Calculations on BeS4TeZn4 (space group R3m) with evGW0@r2SCAN yield a calculated lowest direct bandgap of 1.756 eV.
Calculations on In5AlP6 (space group Pmm2) (on the lattice of In5AlAs6) with HSE06 yield a calculated lowest direct bandgap of 1.071 eV.